* hydroxylated (-111) surface of monoclinic HfO2, with 2.3 terminal and 2.3 bridging OH per nm², recoil ejection of OH from the surface, kick along the outward normal to the group OH as a whole, which has 2 O-Hf bonds to the surface and whose O lies 1.22 Å below the highest atom, 1.31 nm² cell at 0 K: DFT-r2SCAN (remark: not checked against measurements) unrelaxed removal energy of neutral OH (all atoms fixed) 6.78 eV
* initially clean Al(111) with 14.5 F atoms added per nm², recoil ejection of F from the surface, kick along the outward normal to the F atom, which has 1 F-Al bond to the surface and is outermost, 0.83 nm² cell at 0 K: r2SCAN+rVV10 on r2SCAN geometries (remark: the same calculation in r2SCAN missed its lab check on differences between elements' cohesive energies) unrelaxed removal energy of neutral F (all atoms fixed) 7.07 eV